an independent-particle absorption spectrum (r2SCAN, shifted to HSE06's gap) run on Ca2ZnWN4 [I-4, #82] finished: birefringence at 589 nm = 0.001, refractive index at 589 nm = 2.43, computed height of the onset of absorption above the band gap = 0.32 eV
an independent-particle absorption spectrum (r2SCAN+rVV10, shifted to HSE06's gap) run on monoclinic CaGe2O5 finished: birefringence at 589 nm = 0.041, refractive index at 589 nm = 1.85, computed height of the onset of absorption above the band gap = 0.42 eV
an independent-particle absorption spectrum (r2SCAN+rVV10, shifted to HSE06's gap) run on Rb3P4F3 [P2/m, #10] finished: birefringence at 589 nm = 0.897, refractive index at 589 nm = 2.59, computed height of the onset of absorption above the band gap = 0.26 eV
an independent-particle absorption spectrum (r2SCAN, shifted to HSE06's gap) run on Sr5Hg7Ti12O36 [P-1, #2] finished: birefringence at 589 nm = 0.054, refractive index at 589 nm = 2.56, computed height of the onset of absorption above the band gap = 0.08 eV
an independent-particle absorption spectrum (r2SCAN, shifted to HSE06's gap) run on AcSeBr [P21/c, #14] finished: birefringence at 589 nm = 0.116, refractive index at 589 nm = 2.21, computed height of the onset of absorption above the band gap = 0.08 eV
an independent-particle absorption spectrum (r2SCAN+rVV10, shifted to HSE06's gap) run on indium monotelluride [P-3m1, #164] finished: birefringence at 589 nm = 0.510, refractive index at 589 nm = 3.74, computed height of the onset of absorption above the band gap = 0.26 eV
an independent-particle absorption spectrum (r2SCAN, shifted to HSE06's gap) run on K6CdO4 [P63mc, #186] finished: birefringence at 589 nm = 0.009, refractive index at 589 nm = 1.82, computed height of the onset of absorption above the band gap = 0.02 eV
an independent-particle absorption spectrum (r2SCAN+rVV10, shifted to HSE06's gap) run on Si10N13 [P-6, #174] finished: birefringence at 589 nm = 0.009, refractive index at 589 nm = 2.04, computed height of the onset of absorption above the band gap = 0.30 eV
an independent-particle absorption spectrum (r2SCAN, shifted to HSE06's gap) run on RbTi2O2F5 [Pmm2, #25] finished: birefringence at 589 nm = 0.390, refractive index at 589 nm = 1.70, computed height of the onset of absorption above the band gap = 0.49 eV
an independent-particle absorption spectrum (r2SCAN+rVV10, shifted to HSE06's gap) run on Si2P4O3F2 [C2, #5] finished: birefringence at 589 nm = 0.556, refractive index at 589 nm = 2.19, computed height of the onset of absorption above the band gap = 0.00 eV
an independent-particle absorption spectrum (r2SCAN+rVV10, shifted to HSE06's gap) run on CaTiN2 [P4/nmm, #129] finished: birefringence at 589 nm = 0.226, refractive index at 589 nm = 2.98, computed height of the onset of absorption above the band gap = 0.00 eV
an independent-particle absorption spectrum (r2SCAN+rVV10, shifted to HSE06's gap) run on Tc4O11F6 [P-1, #2] finished: birefringence at 589 nm = 0.345, refractive index at 589 nm = 2.36, computed height of the onset of absorption above the band gap = 0.07 eV
an independent-particle absorption spectrum (r2SCAN+rVV10, shifted to HSE06's gap) run on Na2S [P63/mmc] finished: birefringence at 589 nm = 0.009, refractive index at 589 nm = 2.04, computed height of the onset of absorption above the band gap = 0.12 eV
an independent-particle absorption spectrum (r2SCAN, shifted to HSE06's gap) run on LiSr4B3N6 [Im-3m, #229] finished: birefringence at 589 nm = 0.000, refractive index at 589 nm = 2.03, computed height of the onset of absorption above the band gap = 1.31 eV
an independent-particle absorption spectrum (r2SCAN, shifted to HSE06's gap) run on SnWO4 [P213] finished: birefringence at 589 nm = 0.000, refractive index at 589 nm = 2.12, computed height of the onset of absorption above the band gap = 0.02 eV
an independent-particle absorption spectrum (r2SCAN+rVV10, shifted to HSE06's gap) run on AlWO4 [C2/m, #12] finished: birefringence at 589 nm = 0.519, refractive index at 589 nm = 2.43, computed height of the onset of absorption above the band gap = 0.09 eV
an independent-particle absorption spectrum (r2SCAN+rVV10, shifted to HSE06's gap) run on lithium borocarbide [P63/mmc, #194] finished: birefringence at 589 nm = 1.406, refractive index at 589 nm = 5.03, computed height of the onset of absorption above the band gap = 0.35 eV
an independent-particle absorption spectrum (r2SCAN+rVV10, shifted to HSE06's gap) run on SrSbF5 [Pbcm] finished: birefringence at 589 nm = 0.049, refractive index at 589 nm = 1.64, computed height of the onset of absorption above the band gap = 0.32 eV
an independent-particle absorption spectrum (r2SCAN+rVV10, shifted to HSE06's gap) run on CsAgO2 [Cmcm, #63] finished: birefringence at 589 nm = 0.703, refractive index at 589 nm = 2.09, computed height of the onset of absorption above the band gap = 0.34 eV
an independent-particle absorption spectrum (r2SCAN+rVV10, shifted to HSE06's gap) run on TcO3F [P21/c] finished: birefringence at 589 nm = 0.464, refractive index at 589 nm = 2.35, computed height of the onset of absorption above the band gap = 0.07 eV
an independent-particle absorption spectrum (r2SCAN+rVV10, shifted to HSE06's gap) run on SrGe2S5 [Fd-3m, #227] finished: birefringence at 589 nm = 0.000
an independent-particle absorption spectrum (r2SCAN, shifted to HSE06's gap) run on Sb8O11 [Imm2] finished: birefringence at 589 nm = 0.268, refractive index at 589 nm = 2.29, computed height of the onset of absorption above the band gap = 0.13 eV
an independent-particle absorption spectrum (r2SCAN+rVV10, shifted to HSE06's gap) run on BaSrSbO4 [P1, #1] finished: birefringence at 589 nm = 0.155, refractive index at 589 nm = 2.18, computed height of the onset of absorption above the band gap = 0.75 eV
an independent-particle absorption spectrum (r2SCAN, shifted to HSE06's gap) run on K16O7(O2) [Immm, #71] finished: birefringence at 589 nm = 0.024, refractive index at 589 nm = 1.73, computed height of the onset of absorption above the band gap = 0.52 eV